{"compound": "wurtzite AlN co-doped with Zn (16.7% of cation sites) and Hf (16.7% of cation sites)", "system": "(0001) film, 0% biaxial strain, Al32Zn8Hf8N48 SQS cell, homogeneous polarization switching via the h-BN-like structure", "method": "DFT-LDA", "remark": "not checked against measurements", "ferroelectric switching barrier [meV per formula unit]": 290.0, "reaction energy of polarization switching, E_final − E_initial, without dopant rearrangement [meV per formula unit]": -8.4, "spontaneous polarization Ps (half the switched charge along c) [μC cm⁻²]": 121.2}